DFT results

Compound & Case & Functional & Remark & ²⁷Al isotropic hyperfine coupling constant [MHz] & ²⁷Al anisotropic hyperfine constant b (A∥ = a + 2b) [MHz] \\
\hline
wurtzite AlN & Zn atom occupying an Al lattice site complexed with an Al vacancy defect (Zn_Al–Vac_Al), charge 0, spin 1, about Cs symmetry, nucleus: Al with 4 N at 1.85 to 1.90 Å, 4.66 Å from the atom with the most spin, mean of 2 alike & HSE06 & the ground state is unsure; may be spin-contaminated; the isotropic part lacks core polarization & 14.6 & -0.76 \\
alpha-Al2O3 & C atom occupying an O lattice site complexed with a C atom occupying an O lattice site (C_O–C_O), charge 0, spin 1, about C1 symmetry, nucleus: Al with 5 O at 1.86 to 2.06 Å, 3.28 Å from the atom with the most spin & DD-PBE0 on HSE06 geometries & the isotropic part lacks core polarization & 29.8 & 4.11 \\